Computed values

formula; symmetry; method; remark; net magnetic moment μ [μ_B/atom]
CrCo4; I4/m; r2SCAN; doubtful; 0.87